compound & symmetry & method & result & measured \\
\hline
LiCo$_2$O$_4$ & P2/c, No. 13 & r2SCAN+U & mass density 4.74 g/cm3; decomposition energy (negative if stable) 55 meV atom⁻¹ & - \\
Sr$_2$VSeS$_4$ & P-1, No. 2 & r2SCAN+rVV10 & mass density 3.61 g/cm3; decomposition energy (negative if stable) 39 meV atom⁻¹; cohesive energy per atom 4.58 eV/atom & - \\
HB$_3$O$_5$ & P2$_1$, No. 4 & PBE & mass density 2.91 g/cm3; cohesive energy per atom 6.14 eV/atom & - \\
LiCoFeF$_6$ & P312, No. 149 & r2SCAN+U & mass density 3.90 g/cm3; decomposition energy (negative if stable) 36 meV atom⁻¹ & - \\
calcite calcium carbonate & - & r2SCAN+rVV10 & mass density 2.75 g/cm3; decomposition energy (negative if stable) 10 meV atom⁻¹; cohesive energy per atom 6.17 eV/atom & density = 2.71 g/cm³ (calcite, 298 K), cohesive energy = 2850 kJ/mol (standard enthalpy of atomization) \\
MnAc2GeO6 & Fm-3m & r2SCAN+U & mass density 8.84 g/cm3; decomposition energy (negative if stable) 8 meV atom⁻¹ & - \\
rubidium lead trifluoride & Pna2$_1$, No. 33 & r2SCAN+rVV10 & mass density 5.71 g/cm3; cohesive energy per atom 4.02 eV/atom & - \\
ScRu$_4$Si$_3$ & P4/mmm, No. 123 & r²SCAN & mass density 8.44 g/cm3; cohesive energy per atom 6.17 eV/atom; density of states at the Fermi energy 0.17 per eV per atom & - \\
silver(III) fluoride & R-3c, No. 167 & PBE & mass density 4.05 g/cm3; decomposition energy (negative if stable) -49 meV atom⁻¹; cohesive energy per atom 2.53 eV/atom; density of states at the Fermi energy 0.29 per eV per atom & - \\
NiFe$_2$SbO$_6$ & P1, No. 1 & r2SCAN+U & mass density 6.01 g/cm3; decomposition energy (negative if stable) 39 meV atom⁻¹ & - \\
cryolite-type sodium hexafluoronickelate(III) & - & r2SCAN+U & mass density 3.38 g/cm3; decomposition energy (negative if stable) -17 meV atom⁻¹ & - \\
CsPaSe3 & Cmcm & r2SCAN+rVV10 & mass density 5.99 g/cm3; decomposition energy (negative if stable) 20 meV atom⁻¹; cohesive energy per atom 4.77 eV/atom & - \\
defect stannite HgIn$_2$Te$_4$ & - & r²SCAN & mass density 6.19 g/cm3; decomposition energy (negative if stable) -23 meV atom⁻¹; cohesive energy per atom 2.46 eV/atom & HgIn2Te4 (phase not stated): density = 6.3 g/cm³ \\
Ti$_6$AlSi & P-6m2, No. 187 & r²SCAN & mass density 4.44 g/cm3; decomposition energy (negative if stable) 34 meV atom⁻¹; cohesive energy per atom 4.93 eV/atom; density of states at the Fermi energy 0.61 per eV per atom & - \\
potassium tetrafluoroargentate(II) & P2$_1$/c, No. 14 & r2SCAN+rVV10 & mass density 3.58 g/cm3; decomposition energy (negative if stable) 12 meV atom⁻¹; cohesive energy per atom 3.54 eV/atom & - \\
iron(II) chromite & I4$_1$/amd, No. 141 & r2SCAN+U & mass density 5.02 g/cm3 & FeCr2O4 (cubic, Fd-3m): density = 5 g/cm³ (298 K) \\
PaTcP & P6$_3$/mmc, No. 194 & PBEsol & mass density 11.33 g/cm3; density of states at the Fermi energy 1.17 per eV per atom & - \\
SrCaCl$_3$ & Cmmm, No. 65 & r²SCAN & mass density 2.49 g/cm3; cohesive energy per atom 3.95 eV/atom & - \\
lithium chromate(V) & Pmn2$_1$, No. 31 & r²SCAN & mass density 2.74 g/cm3; decomposition energy (negative if stable) -42 meV atom⁻¹; cohesive energy per atom 4.65 eV/atom & - \\
Na$_2$Fe$_3$As$_4$ & Ibam, No. 72 & r²SCAN & mass density 5.00 g/cm3; decomposition energy (negative if stable) 70 meV atom⁻¹; cohesive energy per atom 3.32 eV/atom; density of states at the Fermi energy 0.30 per eV per atom & - \\
FeGa$_3$O$_6$ & Pm, No. 6 & r²SCAN & mass density 5.38 g/cm3; decomposition energy (negative if stable) 81 meV atom⁻¹; cohesive energy per atom 4.93 eV/atom & - \\
CsK2Au3Sb2 & R-3m & r2SCAN+rVV10 & mass density 6.98 g/cm3; decomposition energy (negative if stable) -18 meV atom⁻¹; cohesive energy per atom 3.00 eV/atom & - \\
Dy$_2$MnSbO$_7$ & Imma, No. 74 & r2SCAN+U & mass density 7.64 g/cm3; decomposition energy (negative if stable) 9 meV atom⁻¹ & - \\
YMg2Ga & Cmcm & r²SCAN & mass density 3.79 g/cm3; decomposition energy (negative if stable) 94 meV atom⁻¹; cohesive energy per atom 2.94 eV/atom; density of states at the Fermi energy 0.43 per eV per atom & - \\
Na$_2$GeB$_3$ & R-3m, No. 166 & r²SCAN & mass density 2.78 g/cm3; decomposition energy (negative if stable) 49 meV atom⁻¹; cohesive energy per atom 4.20 eV/atom & - \\
BaLu2Ge2O8 & R-3 & r²SCAN & mass density 7.62 g/cm3; cohesive energy per atom 6.02 eV/atom & - \\
NbRh$_3$B & Pm-3m, No. 221 & r²SCAN & mass density 10.12 g/cm3; decomposition energy (negative if stable) 264 meV atom⁻¹; cohesive energy per atom 6.09 eV/atom; density of states at the Fermi energy 0.79 per eV per atom & - \\
alpha-lead difluoride & - & r²SCAN & mass density 8.50 g/cm3; decomposition energy (negative if stable) -196 meV atom⁻¹; cohesive energy per atom 4.08 eV/atom & density = 8.44 g/cm³ (orthorhombic, 298 K), cohesive energy = 244.2 kcal/mol (PbCl2 type) \\
ZrSi$_2$S$_6$ & C222, No. 21 & optB86b-vdW & mass density 2.48 g/cm3; decomposition energy (negative if stable) 160 meV atom⁻¹ & - \\
TlMnO$_3$ & Pnma, No. 62 & r²SCAN & mass density 9.06 g/cm3; cohesive energy per atom 4.19 eV/atom; density of states at the Fermi energy 0.156 per eV per atom & - \\
AgMn$_2$FeSe$_4$ & I-42m, No. 121 & r²SCAN & mass density 5.01 g/cm3; decomposition energy (negative if stable) -2 meV atom⁻¹; cohesive energy per atom 3.64 eV/atom & - \\
ThIrBr & P4/nmm, No. 129 & r2SCAN+rVV10 & mass density 11.19 g/cm3; decomposition energy (negative if stable) 113 meV atom⁻¹; cohesive energy per atom 6.42 eV/atom; density of states at the Fermi energy 0.45 per eV per atom & - \\